Simulation summary

* NiTi7Si8 [Cm, #8], (001) plane strained biaxially by -1.5%: PBE E_strained − E_unstrained 4.694 meV per atom, mean in-plane stress σ_∥ (positive = tensile) -3.427 GPa